First-principles data

free-standing (100) slab of antipolar orthorhombic (Pbca) HfO2 with 6 cation layers, HF adsorbed on both surfaces at 2 per 26 Å² each, indexed to lattice parameters 10.0, 5.2 and 5.0 Å | r²SCAN+rVV10 (remark: not checked against measurements) | percent change in the distance between cation planes 1 and 2 with respect to the bulk (counting inward from each surface and averaging the two) 0.0 % | percent change in the distance between cation planes 2 and 3 with respect to the bulk (counting inward from each surface and averaging the two) 0.0 % | percent change in the distance between cation planes 3 and 4 with respect to the bulk (counting inward from each surface and averaging the two) 0.1 %